Calculated properties

* RuCp2 adsorbed on GaN(10-10), with one OH on each top Ga and one H on each top N, coverage 1.01 per nm², intact: RPBE-D3//r2SCAN+rVV10 (remark: not checked against measurements) binding energy to the surface (negative if bound) -0.56 eV
* gaseous Fe(C6H6)(C4H6)⁺, doublet, cation of: (benzene)(butadiene)iron: PBE0-D3(BJ)//ωB97X-D3(BJ) E$_{el}$(quartet) − E$_{el}$(doublet) 0.15 eV
* a 4-layer stack of GaS in AbbA BccB CbbC BaaB stacking, sites lettered from the bottom, anions in capitals: rev-vdW-DF2 (remark: not checked against measurements) calculated bandgap 1.74 eV
* the aqueous half-reaction [VOF3(H2O)]⁻ + H2O + H⁺ + e⁻ ⇌ [VF3(OH)(H2O)2]⁻: r2SCAN-D4/SMD//B3LYP-D4 with no outer waters (remark: the same calculation in ωB97M-V/SMD missed its lab check; the method's mean absolute error on like measurements is 0.26 V) standard reduction potential E° versus the standard hydrogen electrode -0.37 V
* interstitial C near the interface of SiO2 on 4H-SiC(1-100), 0.6 Å into the amorphous SiO2 from interface 2, bonded to 1 O + 1 Si at charge +2, bonded to 3 Si at charge -2, Fermi level at the VBM of 4H-SiC, against graphite: r2SCAN meta-GGA (remark: one site in one model; includes a wider rearrangement of the stack; not checked against measurements) ΔE$_{f}$, charge state -1 6.78 eV
* α-quartz SiO$_{2}$, interstitial potassium atom, charge 0, spin 1/2, about C1 symmetry, nucleus: O with 2 Si at 1.61 to 1.74 Å and 1 K at 2.40 Å, 1.74 Å from the atom with the most spin: HSE06 hybrid DFT (remark: this charge is never the stable one) Fermi contact hyperfine coupling a$_{iso}$ of ¹⁷O -33.9 MHz, ¹⁷O anisotropic HFCC A$_{aniso}$ (A∥ = A$_{iso}$ + 2A_aniso) -2.55 MHz, quadrupolar coupling constant χ of oxygen-17 -6.27 MHz, η$_{Q}$ 0.23, Voronoi spin population of the atom 0.024 electrons, s-orbital spin population in the atom's PAW sphere 0.004 electrons
* amorphous multicomponent oxide with In, Ga and Zn cations in a mole ratio of 3:1:1, In atom (bonded to 6 O; to 5 O without the defect; 3.29 Å from the defect) at an O vacancy holding one H (charge +1; as H on metal; the missing O was bonded to 2 In and 2 Zn; nearest metals Zn at 1.5 Å, In at 2.2 Å, In at 2.3 Å, Zn at 2.3 Å and Zn at 3.4 Å): r2SCAN meta-GGA (remark: such values missed their lab check, which had only other elements; a learned potential made the glass) C_Q(¹¹⁵In) 281 MHz, asymmetry parameter η of the electric field gradient tensor 0.63
* gaseous Sn(NEtMe)3, name: tris(ethylmethylamido)tin: G0W0@ωB97X-D3(BJ)//ωB97X-D3(BJ) (remark: not checked against measurements) E$_{B}$ of occupied level 7 (numbered from the HOMO, degenerate levels grouped) 11.0 eV, E$_{B}$ of occupied level 8 (numbered from the HOMO, degenerate levels grouped) 12.2 eV, E$_{B}$ of occupied level 9 (numbered from the HOMO, degenerate levels grouped) 12.4 eV, E$_{B}$ of occupied level 10 (numbered from the HOMO, degenerate levels grouped) 12.5 eV, E$_{B}$ of occupied level 11 (numbered from the HOMO, degenerate levels grouped) 12.8 eV, E$_{B}$ of occupied level 12 (numbered from the HOMO, degenerate levels grouped) 13.0 eV